Calculated properties

amorphous SiO2 carrying 2.1 O-bound trimethylsilyl groups and 2.1 OH on each square nanometer, etch step (*O)3Si(OSi(CH3)3) + H2O(g) → (*O)3Si(OH) + Si(CH3)3(OH)(g) (H2O replacing OSi(CH3)3), at the Si that starts bonded to O at 1.59, O at 1.61, O at 1.65 and O at 1.65 Å, whose 1.59 Å bond breaks, 1.45 nm² cell | r2SCAN+rVV10 (remark: one patch of a glass that a learned potential made; one site of one small amorphous model) | highest occupied level of the slab relative to the vacuum level before reaction: -7.00 eV | vacuum-aligned LUMO level of the starting slab: -1.40 eV | change in the slab's outward dipole per simulation cell on going from the unreacted surface to the saddle point: 0.12 e Å
bare α-Al2O3(1-102), etch step *Al + *OH + HCl(g) → *Al-Cl + H2O(g) (HCl turning OH into H2O; once the site has reacted with 1 HCl), 1.22 nm² cell | r2SCAN+rVV10 | highest occupied level of the slab relative to the vacuum level before reaction: -6.97 eV | vacuum-aligned LUMO level of the starting slab: -2.26 eV | vacuum-aligned highest occupied level of the product slab, free of gaseous products: -6.92 eV | lowest unoccupied energy level of the slab relative to vacuum after the reaction step and removal of any gaseous product: -2.62 eV
β-Si3N4(0001) (NH2: 6.0/nm², NH: 6.0/nm²), reaction N-H* + SiBr4 → N-SiBr3* + HBr (first ligand exchange), 1.50 nm² cell | r2SCAN+rVV10 | highest occupied level of the slab relative to the vacuum level before the reaction: -4.24 eV | E_LUMO − E_vac of the slab before reaction: -0.54 eV | vacuum-aligned highest occupied eigenvalue of the slab in the final state without any gas-phase product: -4.88 eV | slab LUMO energy relative to vacuum after the reaction step (any gaseous product removed): -1.62 eV
H/Ge(111) at a coverage of one H on every top-layer Ge atom, etch step (*Ge)3GeCl + Cl2(g) → (*Ge)2GeCl2 + *GeCl (Cl2 breaking the Ge-Ge back bond), 1.25 nm² cell | r2SCAN+rVV10 (remark: its k-points omit Γ, so the gap may be too wide) | highest occupied level of the slab relative to the vacuum level before reaction: -4.99 eV | vacuum-aligned LUMO level of the starting slab: -3.50 eV
H/Si(110) at a coverage of one H on every top-layer Si atom, etch step (*Si)(*SiH)2SiH + H2O(g) + NH3(g) → (*Si)(*SiH)2Si(OH) + H2(g) + NH3(g) (H2O replacing H, with NH3 as the proton's relay), 1.25 nm² cell | r2SCAN+rVV10 (remark: its k-points omit Γ, so the gap may be too wide) | highest occupied level of the slab relative to the vacuum level before reaction: -5.31 eV | vacuum-aligned LUMO level of the starting slab: -3.23 eV | vacuum-aligned highest occupied level of the product slab, free of gaseous products: -5.38 eV